Within RPBE on r2SCAN+rVV10 geometries, a shorted capacitor of polar (Pca21) Hf0.5Zr0.5O2 (001) between Si-ended CoSi2(001) electrodes (8 cation planes thick, ordered alloy, fluorite-type CoSi2 strained to fit the film, abrupt single-domain model, polarization counted from cubic fluorite, with 1/2 H added for each outermost cation at its top interface, polarized away from the top interface) (remark: not checked against measurements; the electrode is strained by up to 5.1%) is found to have an out-of-plane electric field in the film (negative if it opposes the polarization) of 0.8 MV/cm.
the Pd/o-ZrO₂/Pd stack in short circuit ((001)-oriented Pca2_1 film, (111)-oriented metal) (8 cation planes thick, fcc Pd strained to fit the film, abrupt single-domain model, polarization counted from cubic fluorite) was studied in LDA on r2SCAN+rVV10 geometries (remark: not checked against measurements; the electrode is strained by up to 5.9%), where its out-of-plane electric field in the film (negative if it opposes the polarization) equals 3.7 MV/cm.
Within TASK on r2SCAN+rVV10 geometries, the W/o-Hf₀.₅Zr₀.₅O₂/W stack in short circuit ((001)-oriented Pca2_1 film, (110)-oriented metal) (8 cation planes thick, ordered alloy, bcc W strained to fit the film, abrupt single-domain model, polarization counted from cubic fluorite, with Ta in place of the metal of the electrode's first plane at its top interface, polarized away from the top interface) (remark: not checked against measurements) is found to have an out-of-plane electric field in the film (negative if it opposes the polarization) of 4.2 MV/cm.
a shorted capacitor of wurtzite Al0.67Sc0.33N (0001) between Ti-ended TiN(111) electrodes (8 cation planes thick, ordered alloy with zigzag chains of the rarer cation, rock-salt TiN strained to fit the film, single domain, with Si in place of all the outermost cations at its top interface, polarized away from the top interface) was studied in PBEsol on r2SCAN+rVV10 geometries (remark: not checked against measurements; the electrode is strained by up to 5.6%; an interface reacted; carriers spilled into the film in r2SCAN+rVV10, so barriers and fields reflect a pinned band edge, not the interface), where its out-of-plane electric field in the film (negative if it opposes the polarization) equals 12.0 MV/cm.
Within TASK on r2SCAN+rVV10 geometries, a shorted capacitor of polar (Pca21) HfO2 (001) between Mo(110) electrodes (8 cation planes thick, bcc Mo strained to fit the film, abrupt single-domain model, polarization counted from cubic fluorite, with 1/2 O added and 1/2 H added for each outermost cation at its top interface, polarized away from the top interface) (remark: not checked against measurements) is found to have an out-of-plane electric field in the film (negative if it opposes the polarization) of 2.2 MV/cm.
the Pt(111)/Pca2_1-Hf₀.₅Zr₀.₅O₂(111)/Pt(111) junction in short circuit (6 cation planes thick, ordered alloy, fcc Pt strained to fit the film, abrupt single-domain model, polarization counted from cubic fluorite, with 1/2 O removed and 1/2 N added for each outermost cation at its top interface, polarized away from the top interface) was studied in RPBE on r2SCAN+rVV10 geometries (remark: not checked against measurements), where its out-of-plane electric field in the film (negative if it opposes the polarization) equals 1.6 MV/cm.
Within TASK on r2SCAN+rVV10 geometries, a (001)-oriented ferroelectric Hf₀.₅Zr₀.₅O₂ film (Pca2_1) sandwiched between short-circuited TaN(001) electrodes (8 cation planes thick, ordered alloy, rock-salt TaN strained to fit the film, abrupt single-domain model, polarization counted from cubic fluorite) (remark: not checked against measurements; the electrode is strained by up to 6.9%) is found to have an out-of-plane electric field in the film (negative if it opposes the polarization) of -3.4 MV/cm.
Within PBEsol on r2SCAN+rVV10 geometries, the Mo/o-Hf₀.₅Zr₀.₅O₂/Mo stack in short circuit ((001)-oriented Pca2_1 film, (110)-oriented metal) (8 cation planes thick, ordered alloy, bcc Mo strained to fit the film, abrupt single-domain model, polarization counted from cubic fluorite, with Ta in place of the metal of the electrode's first plane at its top interface, polarized away from the top interface) (remark: not checked against measurements) is found to have an out-of-plane electric field in the film (negative if it opposes the polarization) of 1.0 MV/cm.
a shorted capacitor of wurtzite Al0.67Sc0.33N (0001) on Al(111) and under Ru(0001) (8 cation planes thick, ordered alloy with zigzag chains of the rarer cation, fcc Al and hcp Ru strained to fit the film, abrupt single-domain model, polarized toward the top interface) was studied in TASK on r2SCAN+rVV10 geometries (remark: not checked against measurements; an electrode reconstructed), where its out-of-plane electric field in the film (negative if it opposes the polarization) equals 4.6 MV/cm.
Within RPBE on r2SCAN+rVV10 geometries, (0001)-oriented wurtzite Al₀.₇₅Y₀.₂₅N between short-circuited zirconium-terminated ZrN(111) electrodes (8 cation planes thick, ordered alloy with zigzag chains of the rarer cation, rock-salt ZrN strained to fit the film, abrupt single-domain model) (remark: not checked against measurements; carriers spilled into the film in r2SCAN+rVV10, so barriers and fields reflect a pinned band edge, not the interface) is found to have an out-of-plane electric field in the film (negative if it opposes the polarization) of 8.9 MV/cm.
Within RPBE on r2SCAN+rVV10 geometries, a shorted capacitor of tetragonal (P4mm) PbZr0.5Ti0.5O3 (001) between Co-ended CoAl(001) electrodes (17 cation planes thick, ending in (Zr,Ti)O2, ordered alloy, CsCl-type CoAl strained to fit the film, abrupt single-domain model) (remark: not checked against measurements; sensitive to spin; a band edge is near the Fermi level in r2SCAN+rVV10, so carriers may spill into the film) is found to have an out-of-plane electric field in the film (negative if it opposes the polarization) of -3.5 MV/cm.
the Ir(111)/Pca2_1-Hf₀.₅Zr₀.₅O₂(111)/Ir(111) junction in short circuit (6 cation planes thick, ordered alloy, fcc Ir strained to fit the film, abrupt single-domain model, polarization counted from cubic fluorite, with 1/2 H added for each outermost cation at its top interface, polarized toward the top interface) was studied in TASK on r2SCAN+rVV10 geometries (remark: not checked against measurements), where its out-of-plane electric field in the film (negative if it opposes the polarization) equals -0.6 MV/cm.
Within LDA on r2SCAN+rVV10 geometries, the Rh/o-ZrO₂/Rh stack in short circuit ((001)-oriented Pca2_1 film, (111)-oriented metal) (8 cation planes thick, fcc Rh strained to fit the film, abrupt single-domain model, polarization counted from cubic fluorite) (remark: not checked against measurements) is found to have an out-of-plane electric field in the film (negative if it opposes the polarization) of 3.7 MV/cm.
a shorted capacitor of wurtzite Al0.67Sc0.33N (0001) on W(110) and under Al(111) (8 cation planes thick, ordered alloy with zigzag chains of the rarer cation, bcc W and fcc Al strained to fit the film, abrupt single-domain model, polarized away from the top interface) was studied in r2SCAN+rVV10 (remark: not checked against measurements; an electrode reconstructed), where its out-of-plane electric field in the film (negative if it opposes the polarization) equals 2.8 MV/cm.
Within PBEsol on r2SCAN+rVV10 geometries, a shorted capacitor of polar (Pca21) HfO2 (001) between W(110) electrodes (8 cation planes thick, bcc W strained to fit the film, abrupt single-domain model, polarization counted from cubic fluorite, with 1 O removed for each outermost cation at its top interface, polarized toward the top interface) (remark: not checked against measurements) is found to have an out-of-plane electric field in the film (negative if it opposes the polarization) of -4.6 MV/cm.
Within LDA on r2SCAN+rVV10 geometries, a shorted capacitor of wurtzite ZnO (0001) between O-ended IrO2(101) electrodes (8 cation planes thick, rutile IrO2 strained to fit the film, abrupt single-domain model) (remark: not checked against measurements; sensitive to spin; a band edge is near the Fermi level in r2SCAN+rVV10, so carriers may spill into the film) is found to have an out-of-plane electric field in the film (negative if it opposes the polarization) of -3.4 MV/cm.
the Rh(111)/Pca2_1-Hf₀.₅Zr₀.₅O₂(111)/Rh(111) junction in short circuit (6 cation planes thick, ordered alloy, fcc Rh strained to fit the film, abrupt single-domain model, polarization counted from cubic fluorite, with 1/2 O added for each outermost cation at its top interface, polarized toward the top interface) was studied in LDA on r2SCAN+rVV10 geometries (remark: not checked against measurements), where its out-of-plane electric field in the film (negative if it opposes the polarization) equals 3.9 MV/cm.
a shorted capacitor of wurtzite Al0.67Sc0.33N (0001) between Mo(110) electrodes (8 cation planes thick, ordered alloy with zigzag chains of the rarer cation, bcc Mo strained to fit the film, single domain, with 1/3 O added for each outermost cation at its top interface, polarized toward the top interface) was studied in RPBE on r2SCAN+rVV10 geometries (remark: not checked against measurements; an interface reacted), where its out-of-plane electric field in the film (negative if it opposes the polarization) equals 1.5 MV/cm.
Within LDA on r2SCAN+rVV10 geometries, a shorted capacitor of polar (Pca21) Hf0.5Zr0.5O2 (001) between O-ended RuO2(100) electrodes (8 cation planes thick, ordered alloy, rutile RuO2 strained to fit the film, abrupt single-domain model, polarization counted from cubic fluorite, with 1/2 O added and 1/2 H added for each outermost cation at its top interface, polarized away from the top interface) (remark: not checked against measurements; sensitive to spin; the film became distorted at an interface) is found to have an out-of-plane electric field in the film (negative if it opposes the polarization) of -8.5 MV/cm.
Within TASK on r2SCAN+rVV10 geometries, the Zr/o-Hf₀.₅Zr₀.₅O₂/Zr stack in short circuit ((001)-oriented Pca2_1 film, (0001)-oriented metal) (8 cation planes thick, ordered alloy, hcp Zr strained to fit the film, abrupt single-domain model, polarization counted from cubic fluorite) (remark: not checked against measurements; the electrode is strained by up to 6.6%; an electrode reconstructed) is found to have an out-of-plane electric field in the film (negative if it opposes the polarization) of 3.2 MV/cm.
Within RPBE on r2SCAN+rVV10 geometries, a shorted capacitor of wurtzite Al0.67Sc0.33N (0001) on Pt(111) and under Zr-ended ZrN(111) (8 cation planes thick, ordered alloy with zigzag chains of the rarer cation, fcc Pt and rock-salt ZrN strained to fit the film, abrupt single-domain model, polarized away from the top interface) (remark: not checked against measurements) is found to have an out-of-plane electric field in the film (negative if it opposes the polarization) of 6.5 MV/cm.
a short-circuited capacitor of tetragonal P4mm PbZr₀.₅Ti₀.₅O₃(001) with Ir-terminated IrAl(001) electrodes (17 cation planes thick, ending in (Zr,Ti)O2, ordered alloy, CsCl-type IrAl strained to fit the film, abrupt single-domain model) was studied in TASK on r2SCAN+rVV10 geometries (remark: not checked against measurements; the electrode is strained by up to 5.7%; sensitive to the k-mesh; carriers spilled into the film in r2SCAN+rVV10, so barriers and fields reflect a pinned band edge, not the interface), where its out-of-plane electric field in the film (negative if it opposes the polarization) equals -4.7 MV/cm.
the W/o-ZrO₂/W stack in short circuit ((001)-oriented Pca2_1 film, (110)-oriented metal) (8 cation planes thick, bcc W strained to fit the film, abrupt single-domain model, polarization counted from cubic fluorite, with 1/2 O removed for each outermost cation at its top interface, polarized away from the top interface) was studied in PBEsol on r2SCAN+rVV10 geometries (remark: not checked against measurements), where its out-of-plane electric field in the film (negative if it opposes the polarization) equals 2.7 MV/cm.